Calculated properties

| crystal | case | functional | remark | ¹⁷O quadrupole coupling C_Q (eQV_zz/h) [MHz] | asymmetry η_Q of the quadrupole coupling tensor |
|---|---|---|---|---|---|
| glassy InGaZnO4 | O atom (neighbours Ga at 1.93 Å (which has 4 O), In at 2.16 Å (5 O), In at 2.17 Å (6 O), In at 2.34 Å (6 O); 2.5 Å from the defect) at an O vacancy (charge 0; the missing O was bonded to 3 In and 1 Ga; nearest metals In at 1.8 Å, In at 2.0 Å, In at 2.2 Å, Ga at 2.4 Å and Ga at 3.3 Å) | r2SCAN | such values missed their lab check; a learned potential made the glass; the sign means little, as η is near 1 | 3.18 | 0.97 |